Simulation summary

| crystal | symmetry | case | method | share of the lattice thermal conductivity that is tunnelling between modes at 300 K by the Boltzmann equation in r2SCAN, with one element's mass changed [%] | share of the heat-carrying phonons' scattering that is by four-phonon collisions at 300 K by the Boltzmann equation in r2SCAN, with one element's mass changed [%] | free path beyond which half of the heat is carried at 300 K by the Boltzmann equation in r2SCAN, with one element's mass changed [nm] | lattice thermal conductivity along a at 300 K by the Boltzmann equation in r2SCAN, with one element's mass changed [W/(m K)] | lattice thermal conductivity along b at 300 K by the Boltzmann equation in r2SCAN, with one element's mass changed [W/(m K)] | lattice thermal conductivity along c at 300 K by the Boltzmann equation in r2SCAN, with one element's mass changed [W/(m K)] |
|---|---|---|---|---|---|---|---|---|---|
| LBO | P2_1, no. 4 | temperature: 300, mass of: Li, mass: 2.0 | Boltzmann equation in r²SCAN, with Li's mass set to 2 | 15.00 | 11.0 | 45.9 | 8.58 | 8.27 | 4.20 |
| LaAc2BiThO4Te | P4/nmm | temperature: 300, mass of: Ac, mass: 138.9 | Boltzmann equation in r²SCAN, with Ac's mass set to 138.9 | 4.09 | 8.5 | 21.3 | 7.60 | 7.60 | 1.88 |
| Ga2O3 | Ia-3 | temperature: 300, mass of: Ga, mass: 157.2 | Boltzmann equation in r²SCAN, with Ga's mass set to 157.2 | 15.00 | 4.0 | 81.5 | 8.39 | 8.39 | 8.39 |
| zinc-blende GeSi | - | temperature: 300, mass of: Si, mass: 72.6 | Boltzmann equation in r²SCAN, with Si's mass set to 72.6 | 0.48 | 7.5 | 303.8 | 79.43 | 79.43 | 79.43 |
| KIrO2 | P63/mmc | temperature: 300, mass of: K, mass: 85.5 | Boltzmann equation in r²SCAN, with K's mass set to 85.5 | 0.33 | 12.8 | 64.0 | 52.83 | 52.83 | 6.89 |
| CsLuMg6S8 | R-3m, no. 166 | temperature: 300, mass of: Cs, mass: 39.1 | Boltzmann equation in r²SCAN, with Cs's mass set to 39.1 | 1.84 | 11.8 | 26.9 | 12.29 | 12.29 | 2.24 |
| MgZn3S4 | I-42m, no. 121 | temperature: 300, mass of: Zn, mass: 141.8 | Boltzmann equation in r²SCAN+rVV10, with Zn's mass set to 141.8 | 0.80 | 13.8 | 241.8 | 13.89 | 13.89 | 13.72 |
| K2Cd3Te4 | Pnma, no. 62 | temperature: 300, mass of: K, mass: 204.4 | Boltzmann equation in r²SCAN+rVV10, with K's mass set to 204.4 | 34.32 | 13.3 | 14.9 | 0.31 | 0.37 | 0.41 |
| LaAcAl2O6 | Fm-3m, no. 225 | temperature: 300, mass of: Ac, mass: 138.9 | Boltzmann equation in r²SCAN, with Ac's mass set to 138.9 | 7.00 | 11.0 | 5.3 | 9.79 | 9.79 | 9.79 |
| InAl(BO3)2 | R-3, no. 148 | temperature: 300, mass of: Al, mass: 114.8 | Boltzmann equation in r²SCAN, with Al's mass set to 114.8 | 1.41 | 3.1 | 77.3 | 18.29 | 18.29 | 16.71 |
| MoB3As5 | P3m1, no. 156 | temperature: 300, mass of: Mo, mass: 184.0 | Boltzmann equation in r²SCAN, with Mo's mass set to 184 | 0.00 | 7.0 | 202.2 | 104.58 | 104.58 | 26.75 |
| cubic spinel zinc orthogermanate | - | temperature: 300, mass of: Zn, mass: 24.3 | Boltzmann equation in r²SCAN, with Zn's mass set to 24.3 | 5.34 | 5.9 | 54.5 | 14.50 | 14.50 | 14.50 |
| HgCdS2 | P-4m2, no. 115 | temperature: 300, mass of: Hg, mass: 112.4 | Boltzmann equation in r²SCAN+rVV10, with Hg's mass set to 112.4 | 10.02 | 53.5 | 5.2 | 1.25 | 1.25 | 1.00 |
| BC2As | I-42d, no. 122 | temperature: 300, grain: 20, mass of: As, mass: 12.0 | Boltzmann equation in r²SCAN, with As's mass set to 12 | 0.00 | 1.0 | 288.6 | 388.00 | 388.00 | 374.53 |
| Pt2SnS6 | P-31m, no. 162 | temperature: 300, mass of: Sn, mass: 178.5 | Boltzmann equation in r²SCAN+rVV10, with Sn's mass set to 178.5 | 0.40 | 5.2 | 156.0 | 43.30 | 43.30 | 1.76 |
| LaY3O6 | Ia-3, no. 206 | temperature: 300, mass of: Y, mass: 138.9 | Boltzmann equation in r²SCAN, with Y's mass set to 138.9 | 9.00 | 3.0 | 99.1 | 7.59 | 7.59 | 7.59 |